compound	system	functional	remark	result
cubic C (100) with an orthorhombic ZnSiN2 (010) overlayer	-	r2SCAN+rVV10 with HSE06 band edges	-	barrier height for holes going from ZnSiN2 to C -2.25 eV; barrier height for electrons going from C to ZnSiN2 -2.68 eV
F_i at the SiO2/Si0.5Ge0.5(001) heterointerface	sheet concentration of 1.62×10¹⁴ atoms/cm²	hybrid DFT (HSE06)	another sort of site lies lower; includes band bending; a lone dopant may differ; an idealized interface; this method failed its lab check	dopant-induced potential step at the SiO2/Si0.5Ge0.5 interface (positive when SiO2 bands rise relative to Si0.5Ge0.5) 0.30 eV
CaZr0.75Ti0.25O3/LaAl0.75In0.25O3, (001) orientation, at the in-plane lattice constant of LaAl0.75In0.25O3	-	a dielectric-dependent hybrid with spin–orbit coupling	-	barrier height for holes going from CaZr0.75Ti0.25O3 to LaAl0.75In0.25O3 -0.043 eV; calculated energy gap of CaZr0.75Ti0.25O3 5.071 eV; calculated energy gap of LaAl0.75In0.25O3 6.290 eV
InSe on GeBi2Te4	-	r2SCAN+rVV10 with HSE06 band edges	this method failed a lab check: barrier for holes	barrier height for holes going from GeBi2Te4 to InSe 1.090 eV
AlAs (001) contacted by YSn3	-	DFT (r2SCAN)	-	interfacial energy γ 0.03 J m⁻²
AlSb (001) contacted by Hf5Sn3	-	r2SCAN with HSE06 band edges	this method failed its lab check	Ec − EF at the interface 0.99 eV; EF − Ev at the interface 0.58 eV
crystalline Hf3MoC4 on amorphous Al2O3 with 2 O/nm² between them	-	DFT (r2SCAN)	a learned potential made the glass	work function Φ of the detached electrode 5.486 eV; unrelaxed W_sep 3.421 J m⁻²
ZnO (0001) contacted by ZrOs2	-	r2SCAN with HSE06 band edges	this method failed its lab check	Ec − EF at the interface -0.64 eV; EF − Ev at the interface 3.14 eV
Fm-3m Ag(111) on R-3m KLaTe2(10-14)	-	r2SCAN+rVV10	-	shortest distance across the interface 2.95 Å; dipole-induced potential shift at the interface 1.30 eV
Ag(001) on KCl(001) (rock salt structure)	-	r2SCAN+rVV10	this method failed a lab check: a work of adhesion's change between two substrates	interface separation energy 0.37 J m⁻²; work of adhesion Wad (at most 2γ_metal) 0.37 J m⁻²; Young contact angle θY 136 deg
GaAs/Si0.125Ge0.875 on GaAs(110)	-	HSE06 with spin–orbit coupling	-	barrier height for holes going from GaAs to Si0.125Ge0.875 -0.502 eV; calculated energy gap of GaAs 1.304 eV; calculated energy gap of Si0.125Ge0.875 0.764 eV
amorphous Si1O1.71N0.19 on In2AsP	-	dielectric-dependent PBE0	a learned potential made the glass; this method failed its lab check	calculated Eg (insulator) 8.546 eV